ordered Hf$_{0.75}$Zr$_{0.25}$O$_2$ (No. 111), +1% biaxial strain in the (001) plane, other dimensions held
functional: PBE0@PBE
calculated smallest direct gap: 7.078 eV

AsCrP$_2$TaW (No. 8), on the lattice of TaWMoAsP2
functional: SCAN
electronic DOS in a window of about ±0.4 eV centered on the Fermi energy: 0.516 states/eV per atom

Cd3ZnS2Se2 (Pm), +2.4% biaxial strain in the (001) plane
functional: PBEsol
calculated band gap: 0.7 eV

cobalt tetraphosphide (CoP$_4$) (No. 71)
functional: PBEsol
heat of formation: 0.0 eV per atom

Ta4C3Si (P63/mmc)
functional: r2SCAN
remark: without LO-TO splitting
maximum zone-center phonon frequency (no LO-TO splitting): 667 cm^-1

hexagonal lithium zinc antimonide (No. 186)
functional: PBE+D3
calculated smallest direct gap: 0.462 eV

CdSe, sheet
functional: MS2
calculated band gap: 0.6 eV

Au$_2$PPbSb (No. 38), +4.5% biaxial strain in the (001) plane
functional: PBE
a-axis lattice constant: 12.64 Å
length of lattice vector b: 3.779 Å
cell length c: 11.78 Å
density: 8.906 g/cm3
mean nearest-neighbour distance: 2.555 Å
minimum first-shell coordination distance d$_{min}$ of Sb: 2.585 Å